Calculated properties

r2SCAN+rVV10 predicts that the point defect As_i in h-BN [P6_3/mmc, No. 194] has a nearest-neighbor As-B distance (charge state -3) of 2.07 Å.